DFT results

[r2SCAN+rVV10] Y4C3 (I-43d): shear modulus μ = 33 GPa, tensile modulus = 89 GPa
[r2SCAN] Fe₃Ir₂Ga (Immm): shear modulus μ = 92 GPa, tensile modulus = 241 GPa
[PBEsol] Hf₃Zr₂Hg₂C₂N₂ (R3̄m): shear modulus μ = 79 GPa, tensile modulus = 205 GPa
[r2SCAN] LuCoB₄ (Pbam): shear modulus μ = 184 GPa, tensile modulus = 435 GPa
[r2SCAN] ordered TaGa₂.₅Al₀.₅ (P2₁): shear modulus μ = 100 GPa, tensile modulus = 243 GPa
[r2SCAN] Ca₅Zn₇Mo₆O₃₀ (P1): shear modulus μ = 30 GPa
[r2SCAN+rVV10] AgCuAuTaTe₄ (P4̄2m): shear modulus μ = 16 GPa, tensile modulus = 42 GPa
[r2SCAN] Co₃Ir₈Ge₄ (P4/mmm): shear modulus μ = 102 GPa, tensile modulus = 269 GPa
[r2SCAN+rVV10] Cd₂In₈SnSe₃S₁₃ (R3m): shear modulus μ = 23 GPa, tensile modulus = 62 GPa
[r2SCAN] MgHf₂N₃ (P3̄m1): shear modulus μ = 158 GPa, tensile modulus = 382 GPa
[r2SCAN] GaAsO₃ (P6₃22): shear modulus μ = 24 GPa, tensile modulus = 60 GPa
[r2SCAN] V₂CuGa₄ (P4/mbm): shear modulus μ = 69 GPa, tensile modulus = 170 GPa